- Zn2Cd2Se3Te (Pm): SevenNet-l3i5 (machine-learned potential) mean atomic volume 28 Å³/atom